Calculations on a (10$\bar{1}$0)-oriented La$_3$BiSe$_2$ surface (P$\bar{3}$m1, no. 164) (7.6 Å slab) with r2SCAN meta-GGA yield an ionization potential of 3.0 eV.
Calculations on a (11$\bar{2}$0)-oriented HfZrN surface (P3m1, no. 156) (4.8 Å slab) with HSE06 hybrid DFT (remark: doubtful: it includes the strain energy of another functional's geometry) yield an E$_{surf}$ of 2.2 J m-2.